First-principles data

crystal, space group, case, method, result
Ba1 Pt4 Si4, "I4/m, tetragonal", -, PBEsol, density of states within about 0.2 eV of the Fermi level 0.286 states/eV per atom; shear modulus (Hill average) 50.69 GPa; Young's modulus (Hill average) 135.4 GPa; elastic constant C11 189.5 GPa; elastic constant C12 110.8 GPa; elastic constant C13 86.08 GPa
Ag1 Cu7 (110) surface, "P4/mmm, tetragonal", 3.7 Å film, PBEsol, density of states within about 0.2 eV of the Fermi level 0.324 states/eV per atom
Ge1 La3 N1, "P4/mbm, tetragonal", -, HSE06, density of states within about 0.2 eV of the Fermi level 0.680 states/eV per atom
Eu2 O2 S1 (10-11) surface, "P-3m1, trigonal", 5.9 Å film, r2SCAN, density of states within about 0.2 eV of the Fermi level 0.599 states/eV per atom; spin polarisation near the Fermi level 99.88 %; largest spin moment on one atom 6.167 μB
TiNiGe, -, "(110) film, about 8 Å thick (on the ordered crystal's own axes), with Sn for the outermost Ge", optB86b-vdW, density of states within about 0.2 eV of the Fermi level 0.698 states/eV per atom
C1 In2 Ti4 (001) surface, "I41/amd, tetragonal", 6.4 Å film, HSE12s, density of states within about 0.2 eV of the Fermi level 0.565 states/eV per atom
Hf4 Mo1 Pd1 (101) surface, "P4/mmm, tetragonal", 9.4 Å film, LDA, density of states within about 0.2 eV of the Fermi level 1.298 states/eV per atom
C1 Hf3 N2 Nb1 (100) surface, "Imm2, orthorhombic", 11.1 Å film, optB88-vdW, density of states within about 0.2 eV of the Fermi level 0.503 states/eV per atom